Simulation summary

We ran r2SCAN meta-GGA on Li (interstitial) at the boundary between the Si<sub>0.5</sub>Ge<sub>0.5</sub> layer and the underlying Ge(001) (0.78×10¹⁴/cm²) (remark: the alloy is an ordered stand-in) and found that its segregation energy (from the interior of Ge) is -0.03 eV and its segregation energy (from the interior of Si0.5Ge0.5) is 0.10 eV. When C in place of Si at the interface of Ti5Si3(0001) on Si(111) (0.49×10¹⁴ per cm²) is calculated with r2SCAN meta-GGA (remark: another sort of site lies lower; the contact is strongly strained; the reference site may not be converged; an idealized interface; this method failed its lab check), the segregation energy (from the interior of Si) is -2.45 eV and the segregation energy (from the interior of Ti5Si3) is -3.51 eV. When B in place of Ge or Si at the interface of Ge on Si(110) (1.59×10¹⁴ per cm²) is calculated with HSE06 hybrid DFT, the segregation energy (from the interior of Si) is -0.47 eV, the segregation energy (from the interior of Ge) is 0.14 eV and the partition energy (inside Ge less inside Si) is -0.61 eV. We ran r2SCAN meta-GGA on Ge in place of Si at the interface of TiSi(010) on Si(110) (1.59×10¹⁴ per cm²) (remark: the contact is strongly strained; an idealized interface; this method failed its lab check) and found that its segregation energy (from the interior of Si) is -0.09 eV, its segregation energy (from the interior of TiSi) is -0.49 eV and its partition energy (inside TiSi less inside Si) is 0.39 eV. We ran r2SCAN meta-GGA on Pd_Ni at the NiSi<sub>2</sub>(110)/Si(110) interface (0.8×10¹⁴/cm²) (remark: another sort of site lies lower; an idealized interface; this method failed its lab check) and found that its segregation energy (from the interior of NiSi2) is -0.30 eV and its shift of the electron barrier (doped less clean) is 0.01 eV. We ran HSE06 hybrid DFT on Bi_Si at the NiSi<sub>2</sub>(110)/Si(110) interface (1.59×10¹⁴/cm²) (remark: an idealized interface; the same calculation in r2SCAN failed its lab check) and found that its segregation energy (from the interior of Si) is -0.68 eV, its segregation energy (from the interior of NiSi2) is -1.51 eV, its partition energy (inside NiSi2 less inside Si) is 0.83 eV and its shift of the electron barrier (doped less clean) is -0.10 eV. We ran r2SCAN meta-GGA on substitutional In on the Si site at the C49-TiSi<sub>2</sub>(131)/Si(111) interface (1.3×10¹⁴/cm²) (remark: a nearly equal site gives another shift; an idealized interface; this method failed its lab check) and found that its segregation energy (from the interior of Si) is -1.19 eV, its segregation energy (from the interior of C49-TiSi2) is -1.01 eV, its partition energy (inside C49-TiSi2 less inside Si) is -0.18 eV and its shift of the electron barrier (doped less clean) is -0.25 eV. When C occupying the Si site at the SiO<sub>2</sub>/Si(001) boundary, rough model (0.42×10¹⁴/cm²) is calculated with r2SCAN meta-GGA (remark: an idealized interface; this method failed its lab check), the segregation energy (from the interior of Si) is -0.68 eV and the potential step from the dopant (rise of SiO2's bands against Si's) is -0.02 eV. We ran HSE06 hybrid DFT on Ga substituting for Si at the Si(110)/SiO<sub>2</sub> interface (abrupt model) (1.59×10¹⁴/cm²) (remark: an idealized interface; this method failed its lab check) and found that its segregation energy (from the interior of Si) is -0.07 eV. When Be incorporated on Ga or In sites at the In<sub>0.5</sub>Ga<sub>0.5</sub>P/GaAs(001) heterojunction interface (1.56×10¹⁴/cm²) is calculated with HSE06 hybrid DFT, the segregation energy (from the interior of GaAs) is -0.01 eV, the segregation energy (from the interior of In0.5Ga0.5P) is -0.26 eV and the partition energy (inside In0.5Ga0.5P less inside GaAs) is 0.24 eV. We ran r2SCAN meta-GGA on B incorporated on Al or Ga sites at the AlAs/GaAs(001) heterojunction interface (0.78×10¹⁴/cm²) and found that its segregation energy (from the interior of GaAs) is 0.00 eV, its segregation energy (from the interior of AlAs) is -0.18 eV and its shift of the band offsets (AlAs less GaAs) is 0.00 eV. When Al substituting for Ge or Si at the interface between Si<sub>0.5</sub>Ge<sub>0.5</sub> and the Ge(001) substrate (1.55×10¹⁴/cm²) is calculated with r2SCAN meta-GGA (remark: the alloy is an ordered stand-in), the segregation energy (from the interior of Ge) is 0.03 eV, the segregation energy (from the interior of Si0.5Ge0.5) is -0.24 eV and the partition energy (inside Si0.5Ge0.5 less inside Ge) is 0.27 eV. When Y dopant on the interfacial Co site of the CoSi<sub>2</sub>(001)/Si(001) contact, sevenfold interface structure (1.69×10¹⁴/cm²) is calculated with HSE06 hybrid DFT (remark: another sort of site lies lower; the contact is strongly strained; a lone dopant may differ; an idealized interface; the same calculation in r2SCAN failed its lab check), the segregation energy (from the interior of CoSi2) is -4.42 eV. We ran r2SCAN meta-GGA on Ti_Ni at the NiSi<sub>2</sub>(001)/Si(001) interface (0.84×10¹⁴/cm²) (remark: another sort of site lies lower; an idealized interface; this method failed its lab check) and found that its segregation energy (from the interior of NiSi2) is -0.03 eV and its shift of the electron barrier (doped less clean) is 0.00 eV. We ran r2SCAN meta-GGA on Sb-doped NiSi(101)/Si(111) interface (Sb on Si site) (1.95×10¹⁴/cm²) (remark: an idealized interface; this method failed its lab check) and found that its segregation energy (from the interior of Si) is -0.93 eV, its segregation energy (from the interior of NiSi) is -1.26 eV, its partition energy (inside NiSi less inside Si) is 0.33 eV and its shift of the electron barrier (doped less clean) is 0.02 eV. We ran r2SCAN meta-GGA on H as an interstitial at the interface of NiSi(010) on Si(001) (1.69×10¹⁴ per cm²) (remark: another sort of site lies lower; an idealized interface; this method failed its lab check) and found that its segregation energy (from the interior of Si) is -1.26 eV, its segregation energy (from the interior of NiSi) is -0.61 eV, its partition energy (inside NiSi less inside Si) is -0.65 eV and its shift of the electron barrier (doped less clean) is -0.12 eV. When B_Si at the TiC(111)/4H-SiC(000-1) interface (0.76×10¹⁴/cm²) is calculated with r2SCAN meta-GGA (remark: the reference site may not be converged; an idealized interface; this method failed its lab check on Si and Ge), the segregation energy (from the interior of 4H-SiC) is -0.90 eV. When Sb-doped NiGe(010)/Ge(001) interface (Sb on Ge site) (0.78×10¹⁴/cm²) is calculated with r2SCAN meta-GGA (remark: the reference site may not be converged; an idealized interface; this method failed its lab check), the segregation energy (from the interior of Ge) is -0.74 eV and the segregation energy (from the interior of NiGe) is -0.47 eV. When an interfacial Se_Ge or Se_Si defect in the Ge/Si(110) heterostructure (1.59×10¹⁴/cm²) is calculated with HSE06 hybrid DFT, the segregation energy (from the interior of Si) is -0.16 eV, the segregation energy (from the interior of Ge) is 0.04 eV and the partition energy (inside Ge less inside Si) is -0.20 eV. When an interfacial Bi_Ge or Bi_Si defect in the Si<sub>0.75</sub>Ge<sub>0.25</sub>/Si(001) heterostructure (1.69×10¹⁴/cm²) is calculated with HSE06 hybrid DFT (remark: the alloy is an ordered stand-in), the segregation energy (from the interior of Si) is -0.04 eV, the segregation energy (from the interior of Si0.75Ge0.25) is 0.00 eV and the partition energy (inside Si0.75Ge0.25 less inside Si) is -0.04 eV. We ran r2SCAN meta-GGA on As in place of Si at the interface of C54-TiSi2(010) on Si(001) (1.35×10¹⁴ per cm²) (remark: the contact is strongly strained; an idealized interface; this method failed its lab check) and found that its segregation energy (from the interior of Si) is -0.93 eV, its segregation energy (from the interior of C54-TiSi2) is -0.23 eV and its partition energy (inside C54-TiSi2 less inside Si) is -0.70 eV. When platinum replacing titanium at the interface of C54 TiSi<sub>2</sub>(111) on Si(001) (0.56×10¹⁴/cm²) is calculated with r2SCAN meta-GGA (remark: another sort of site lies lower; an idealized interface; this method failed its lab check), the segregation energy (from the interior of C54-TiSi2) is -1.63 eV and the shift of the electron barrier (doped less clean) is 0.07 eV. When Ga in place of Si at the interface of Al(001) on Si(001) (0.42×10¹⁴ per cm²) is calculated with r2SCAN meta-GGA (remark: another sort of site lies lower; the contact is strongly strained; an idealized interface; this method failed its lab check), the segregation energy (from the interior of Si) is -0.73 eV. When Mg in place of Ga at the interface of Pt(001) on GaAs(001) (0.78×10¹⁴ per cm²) is calculated with r2SCAN meta-GGA (remark: the reference site may not be converged; an idealized interface; this method failed its lab check on Si and Ge), the segregation energy (from the interior of GaAs) is -0.54 eV.